Simulation summary

With EAM (force field), we obtain for TiMoPtAl (Pmmm, orthorhombic) (remark: doubtful: it relaxed to a cell whose proportions differ from the given one's by over 8%) a K_0 of 145 GPa.